DFT results

| Formula | Space group | Case | Functional | Remark | Result |
|---|---|---|---|---|---|
| Rh2Pt3 | I4/mmm | (101) surface, 8.1 Å film | DFT (PBEsol) | - | work function 5.15 eV |
| 3R-indium monoselenide | - | Ir-on-Se substitution (Ir_{Se}) (site 1 of 2), 12.5% Ir-doped | r2SCAN+D3(BJ) | - | lattice constant a 4.083 Å; lattice constant c 22.55 Å; mean distance from the doped site to its 3 nearest neighbours 2.614 Å; change in volume per atom -8.200 % |
| Al6C3N2 | R-3m | Pt substituting for Al (next to 1 C and 3 N), 1 in 24 | DFT (PBEsol) | doubtful: the moment doesn't fit the electron count, so bands are partly filled on this k-mesh | net spin moment of the cell 0.875 μB; largest spin moment on one atom 0.232 μB |
| GaIn₂BNP₃ | P1 | - | MACE-MPA-0 (machine-learned potential) | - | bulk modulus 68 GPa |